Simulation summary

According to LDA, a neutral Al-on-Ga antisite in InGaAlAs3 [Imm2] (30-atom cell, from the pure elements) (remark: doubtful: it includes the strain energy of another functional's geometry) has a formation energy E_f of -0.4 eV.
At the PBEsol level, the (100) face of orthorhombic PtIrGeSi [#31] (7.2 Å thin film) shows an average nearest-neighbour interatomic distance of 2.369 Å, a height difference between the highest and lowest nuclei in the film of 5.915 Å and a shortest interatomic distance of 2.321 Å.
At the MACE-MPA-0 (machine-learned potential) level, a neutral silver vacancy defect (next to 8 Ag and 4 Zn) in tetragonal MgAg6Zn [#123] (32-atom simulation cell, with respect to the elemental phases) shows a formation energy E_f of 0.6 eV.
At the r2SCAN level, monoclinic NaBiO2 [#11] shows a computed minimum direct energy gap of 2.247 eV.
At the PBE level, the (110) face of B2 MgY [#221] (13.4 Å thin film) shows an electron work function of 3.6 eV.
According to PBE, an isolated sheet of CrOCl has a computed max. energy gap near E_F of 0.969 eV and a computed E_gap (HOMO-LUMO) of 0.969 eV.
According to PBEsol, the (11-20) face of trigonal TaNbC [#156] (7.8 Å thin film) has an average nearest-neighbour interatomic distance of 2.111 Å, a height difference between the highest and lowest nuclei in the film of 6.069 Å and a shortest interatomic distance of 2.079 Å.
According to PBE, the (0001) face of hexagonal Mn3Sn [#194] (4.3 Å thin film) has a net magnetization of 2.5 Bohr magnetons per atom.
At the r2SCAN level, a hafnium substitutional on titanium in TiSi2-type TiGe2 (with 8.33% hafnium) shows a unit-cell edge length a of 5.036 Å, a unit cell dimension b of 8.640 Å, a cell parameter along the c axis of 8.806 Å, an average bond length at the dopant site (10 nearest neighbors) of 2.828 Å and a change in average atomic volume of 0.826 %.
According to r2SCAN, neutral interstitial aluminum in hexagonal LaYAl6 [#187] (supercell size: 48 atoms) has a maximum host-atom displacement of 0.401 Å.
According to rev-vdW-DF2, monoclinic Sn2Ge2SSe3 [#6] has a unit-cell edge length a of 4.367 Å, a unit cell dimension b of 4.015 Å, a cell parameter along the c axis of 11.37 Å, a density of 5.428 g/cc, an average nearest-neighbour interatomic distance of 2.606 Å and a lattice parameter β (conventional cell) of 90.98 °.
According to PBEsol, LiCdO2 [R-3m] has a mean atomic volume of 11 Å3/atom.
According to r2SCAN+SOC, the (101) surface of Na2Au [I4/mcm] (8.7 Å film) (remark: doubtful) has a D(E) averaged from about 0.2 eV below to about 0.2 eV above E_F of 0.300 states/eV per atom.
According to PBE, a zinc substitutional on aluminum in orthorhombic Ni2AlAs [#31] (ε_biaxial = -0.8%, strain plane (001) in the ordered-cell basis, Zn doping level 12.5%) has a unit-cell edge length a of 3.483 Å, a unit cell dimension b of 5.350 Å, a cell parameter along the c axis of 5.798 Å, an average bond length at the dopant site (8 nearest neighbors) of 2.570 Å and a change in average atomic volume of 0.224 %.
At the HSE06@PBE level, Al2AsSb [P3m1] shows a computed band gap of 0.9 eV.
At the PBEsol level, a mercury substitutional on antimony in a sheet of BiSbTe3 (sublattice concentration 1/4) shows a unit-cell edge length a of 4.275 Å, a unit cell dimension b of 7.417 Å, a thickness excluding van der Waals radii of 7.601 Å, an average bond length at the dopant site (6 nearest neighbors) of 3.332 Å and a relative change in area per atom of -0.187 %.
According to r2SCAN, the (111) face of fcc Al (9.3 Å thin film) has a D(E) averaged from about 0.2 eV below to about 0.2 eV above E_F of 0.456 states/eV per atom.
According to PBE, a neutral Li vacancy in alpha-LiAlO2 [R-3m] (64-atom cell, from the pure elements) (remark: doubtful: it includes the strain energy of another functional's geometry) has a formation energy E_f of 5.0 eV.
According to LDA, the (11-20) face of rhombohedral Y2ScAlN4 [#160] (8.1 Å thin film) has an E_vac − E_VBM of 3.0 eV.
According to PBEsol, monoclinic LiNCO [#8] has an electron effective mass of 0.70 m_e.
At the HSE06@PBE level, an isolated sheet of monoclinic WMoS3Se [#6] (1L) (remark: doubtful) shows an electron affinity χ of 3.7 eV.
According to SevenNet-0+D3(BJ) (machine-learned potential), the (001) face of rock salt RbF [#225] (17.2 Å thin film) has a surface energy of 0.3 J m⁻².
According to LDA, an isolated sheet of rhombohedral Bi2Te3 [#166] (2L) has an electron effective mass of 0.08 m_e.
At the PET-OMat-S (machine-learned potential) level, orthorhombic TiCrH [#38] shows a modulus of rigidity (Hill average) of 72.91 GPa, a VRH Young's modulus of 191.3 GPa, an isotropic Poisson ratio (VRH) of 0.312, a polycrystalline longitudinal sound velocity of 6.927 km/s, a transverse sound velocity v_t of the polycrystalline aggregate of 3.623 km/s and a θ_D^el of 559.1 K.